Within r2SCAN, FeCo3Ge (iron cobalt germanide) (#166) is found to have a shear modulus G of 97 GPa and a Young's modulus E of 252 GPa.

Within r2SCAN+rVV10, Sc2BC2 (#139) is found to have a shear modulus G of 79 GPa and a Young's modulus E of 202 GPa.

Ac5GeTe4 (I4/m) was studied in r2SCAN+rVV10, where its shear modulus G equals 27 GPa and its Young's modulus E equals 70 GPa.

MnPd6Tl (I4mm) was studied in r2SCAN, where its shear modulus G equals 44 GPa and its Young's modulus E equals 120 GPa.

Within r2SCAN+U, α-MnB2O4 is found to have a shear modulus G of 102 GPa and a Young's modulus E of 257 GPa.

ScLiGe2O6 pyroxene was studied in r2SCAN, where its shear modulus G equals 54 GPa and its Young's modulus E equals 135 GPa.

Ga4C3 (gallium carbide) (#166) was studied in r2SCAN, where its shear modulus G equals 107 GPa and its Young's modulus E equals 258 GPa.

Cr2Sb2O11 (#155) was studied in r2SCAN+U, where its shear modulus G equals 26 GPa and its Young's modulus E equals 57 GPa.

In2SnTe (indium tin telluride) (#122) was studied in r2SCAN, where its shear modulus G equals 17 GPa and its Young's modulus E equals 44 GPa.

Within r2SCAN, Cu2ZnSnTe3Se (P1) is found to have a shear modulus G of 25 GPa and a Young's modulus E of 65 GPa.

Within r2SCAN+rVV10, stannite SnCdCu2S4 (#121) is found to have a shear modulus G of 25 GPa and a Young's modulus E of 67 GPa.

intermetallic La3Pd4 (#148) was studied in r2SCAN, where its shear modulus G equals 17 GPa and its Young's modulus E equals 47 GPa.

Within r2SCAN+rVV10, intermetallic Mg6AgIn3 (#11) is found to have a shear modulus G of 20 GPa and a Young's modulus E of 52 GPa.

Mg2MnF6 (magnesium manganese fluoride) (#162) was studied in r2SCAN+U, where its shear modulus G equals 44 GPa and its Young's modulus E equals 113 GPa.

Within r2SCAN, Pd6AuTe (palladium gold telluride) (#225) is found to have a shear modulus G of 33 GPa and a Young's modulus E of 92 GPa.

NiAsO3 (#14) was studied in r2SCAN+U, where its shear modulus G equals 32 GPa and its Young's modulus E equals 85 GPa.

Within r2SCAN+U, SrMn2F6 (P-31m) is found to have a shear modulus G of 23 GPa and a Young's modulus E of 62 GPa.

Within r2SCAN, Tb2Rh6Si (Fm-3m) is found to have a shear modulus G of 54 GPa and a Young's modulus E of 147 GPa.

Cu2InAlSe2S2 (P1) was studied in r2SCAN+rVV10, where its shear modulus G equals 29 GPa and its Young's modulus E equals 76 GPa.

GeSe (#63) was studied in r2SCAN+rVV10, where its shear modulus G equals 18 GPa and its Young's modulus E equals 46 GPa.

Within r2SCAN+U, Mg2Ni3O8 (magnesium nickel oxide) (#166) is found to have a shear modulus G of 77 GPa and a Young's modulus E of 189 GPa.

Within r2SCAN+rVV10, Pb3GeS4 (#139) is found to have a shear modulus G of 35 GPa and a Young's modulus E of 88 GPa.

MgAlCrO4 (Imma) was studied in r2SCAN+U, where its shear modulus G equals 94 GPa and its Young's modulus E equals 242 GPa.

Within r2SCAN, TbCu4Al8 (I4/mmm) is found to have a shear modulus G of 75 GPa and a Young's modulus E of 184 GPa.